{"compound": "AuAsO4", "space_group": "I-4", "method": "HSE06", "formation enthalpy [eV per atom]": -0.6}
{"compound": "Mo6CoRh intermetallic", "space_group": "Pm-3", "method": "AM05+SOC", "magnetic moment per atom [Bohr magnetons per atom]": 0.2}
{"compound": "Sb6S4Te5", "space_group": "C2/m", "system": "two-dimensional crystal, 1-layer slab", "method": "rev-vdW-DF2", "CBM depth below vacuum [eV]": 4.8}
{"compound": "stannite Cu2HgSiTe4", "space_group": "I-42m", "system": "Cd replacing Cu, substituted fraction x = 1/8", "method": "TM", "calculated HOMO-LUMO gap [eV]": 0.000}
{"compound": "MgBeGe2P4", "space_group": "C2", "method": "HSE06", "50th-percentile optical transition energy [eV]": 5.495, "MgGeP2–BeGeP2 mixing energy (I-42d endmembers as reference) [meV/atom]": 48.71}
{"compound": "copper indium hafnium oxide CuInHf2O6", "space_group": "R3", "method": "PBEsol", "calculated largest Eg near the Fermi energy [eV]": 1.005, "calculated HOMO-LUMO gap [eV]": 1.005}
{"compound": "Y8PtSe3S4", "space_group": "R-3m", "system": "neutral antisite S on the Se sublattice, 32-atom supercell, elemental reference states", "method": "SevenNet-0 (machine-learned potential)", "ΔEf [eV]": -0.4}
{"compound": "RbLi2AcBiSb", "space_group": "C2/m", "method": "SevenNet-l3i5 (machine-learned potential)", "formation enthalpy [eV per atom]": -0.7}
{"compound": "tantalum niobium hafnium oxide TaNb2HfO8", "space_group": "Pmmm", "method": "SevenNet-0 (machine-learned potential)", "bulk modulus K [GPa]": 206}
{"compound": "Hf6Ta2C5N3", "space_group": "Pm", "method": "SOGGA", "density of states within about 0.4 eV of the Fermi energy [states/eV per atom]": 0.270}
{"compound": "Ag12Zn3Ga intermetallic", "space_group": "P4/mmm", "system": "neutral Ag vacancy (site 5 of 5), simulation box of 32 atoms", "method": "r2SCAN-L", "density of states within about 0.4 eV of the Fermi energy [states/eV per atom]": 0.284}
{"compound": "Ba2Ag intermetallic", "space_group": "I4/mmm", "system": "(100)-oriented surface, 12.2 Å thin film", "method": "N12", "vacuum work function [eV]": 2.4}
{"compound": "hafnium nickel germanide HfNiGe2", "space_group": "P4/nmm", "system": "(100)-oriented surface, 9.5 Å thin film", "method": "BLYP", "vacuum work function [eV]": 4.0}
{"compound": "cesium sodium zinc sulfide CsNaZnS2", "space_group": "C2/c", "method": "PBEsol", "volume per atom [Å^3/atom]": 26}
{"compound": "RhPt3Pd3 intermetallic", "space_group": "R-3", "system": "(0001)-oriented surface, 9.0 Å thin film", "method": "HSE06", "calculated band gap [eV]": 0.0}
{"compound": "LaNiCu11 intermetallic", "space_group": "P-1", "system": "neutral Cu vacancy (next to 12 Cu, 1 La and 1 Ni), simulation box of 26 atoms", "method": "HSE12s", "density of states within about 0.4 eV of the Fermi energy [states/eV per atom]": 0.271}